DFT-r2SCAN gives Zr₃Fe₃SiP₂ (space group P6̄2m) (ISPIN = 1) an enthalpy of formation of -0.82 eV per atom. r2SCAN+rVV10 gives YInSe₂ (space group R3̄m) an enthalpy of formation of -1.50 eV per atom. DFT-r2SCAN gives MnAl (space group C2/m) an enthalpy of formation of -0.30 eV per atom. Experimentally, MnAl (phase not stated) has a formation enthalpy of -43.4 kJ/mol. r2SCAN+rVV10 gives Li₂ThI₆ (space group P321) an enthalpy of formation of -1.37 eV per atom. DFT-r2SCAN gives Ni₂GeTe (space group R3m) an enthalpy of formation of -0.22 eV per atom. DFT-r2SCAN predicts that Zn₂Al (space group I4/mmm) has an enthalpy of formation of 0.03 eV per atom. r2SCAN+rVV10 predicts that Sc₃TaC₃ (space group R3m) has an enthalpy of formation of -0.72 eV per atom. r2SCAN+rVV10 gives LiGaSe₂ (space group P4̄m2) an enthalpy of formation of -1.02 eV per atom. r2SCAN+rVV10 predicts that Pb₃Bi₄Te₆ (space group R3̄m) has an enthalpy of formation of -0.33 eV per atom. DFT-PBEsol gives NaV2O5 (space group P21/m) an enthalpy of formation of -2.38 eV per atom. DFT-r2SCAN predicts that PdBi₃ (space group Ccce) (ISPIN = 1) has an enthalpy of formation of -0.11 eV per atom. r2SCAN+rVV10 predicts that TlIn₂Ga₂O₆(AsO₄) (space group R3̄) has an enthalpy of formation of -1.64 eV per atom. r2SCAN+rVV10 gives La₃NTe (space group P6₃/mmc) an enthalpy of formation of -1.31 eV per atom. r2SCAN+rVV10 gives AlP (space group P6₃mc) an enthalpy of formation of -0.73 eV per atom. Experiment gives AlP (F-43m) a formation enthalpy of -166.5 kJ/mol (single crystal, 298 K). DFT-r2SCAN gives CoNb₈O₉ (space group Pmmm) an enthalpy of formation of -2.10 eV per atom. r2SCAN+rVV10 predicts that Cs2Ba2SrO4 (space group P3m1) has an enthalpy of formation of -2.31 eV per atom. DFT-r2SCAN predicts that RaSiO₃ (space group C2/c) has an enthalpy of formation of -3.17 eV per atom. DFT-r2SCAN gives Ba5(BO3)3Br (space group P63/m) an enthalpy of formation of -2.89 eV per atom. r2SCANh gives ZnUHf22O24N16 (space group Pm) an enthalpy of formation of -2.89 eV per atom. r2SCAN+U+rVV10 gives V₂Si₂O₈(OH)₂·H₂O (space group P2₁2₁2) an enthalpy of formation of -2.12 eV per atom. r2SCAN+rVV10 gives Li29MgZnO(CN2)15(NH2) (space group Cm) an enthalpy of formation of -0.77 eV per atom. DFT-r2SCAN gives AgCu₂TaS₄ (space group P4̄2m) an enthalpy of formation of -0.68 eV per atom. r2SCAN+rVV10 gives Ti₂HgCdB₃ (space group P3̄m1) an enthalpy of formation of -0.72 eV per atom. DFT-r2SCAN gives Ba₃TiO₄(O₂) (space group I4/mcm) an enthalpy of formation of -2.87 eV per atom.